Formula	Space group	Case	Functional	Remark	Result
NiPS	Pbcn	-	r2SCAN+rVV10	-	single-layer thickness (outermost atoms, center to center) 3.93 Å; d_interlayer (bulk) 6.38 Å; shortest interlayer contact distance d_min 3.08 Å
α-dibismuth trimolybdenum dodecaoxide	-	niobium incorporated on the molybdenum sublattice, crystallographic site 4e, x/a = 0.42, y/b = 0.65, z/c = 0.11	r2SCAN with HSE06 band edges	further charges may be stable	(2+/1−) level relative to the valence band maximum 0.71 eV; (2+/1−) level's depth below the conduction band minimum 2.97 eV
Ba11In6O3	I4/mcm	(110) surface, ending in Ba over Ba6O4	r²SCAN	-	workfunction 2.31 eV
LaMg2NbN4 (lanthanum magnesium niobium nitride)	Pmn21	self-trapped electron polaron	r²SCAN	-	energy level below the conduction band minimum 0.59 eV; lattice distortion energy 0.59 eV